At the RPBE ΔSCF on r²SCAN+rVV10 geometries level, a P atom (bonded to 3 Cl, and to Ru of the surface) of intact adsorbed PCl3 on (0001) face of ruthenium with 25% of its hcp hollows filled by oxygen in a 2×2 superstructure (surface coverage 0.99 nm⁻²) (remark: not checked against measurements; at best metastable, as a reacted form is lower) shows an EB(P 2p3/2) + Φ(adsorbate-free surface) − EB(P 2p3/2 of P bonded to 3 Cl in gas-phase PCl3) of -2.62 eV.